DFT results

compound  space group  theory  computed E_gap [eV]  experiment
hexagonal CaScNH2  #187  PBE+D3(BJ)  0.61  -
rhombohedral NiPSe3  #146  HSE06  2.47  NiPSe3 (C2/m): optical gap 1.2 eV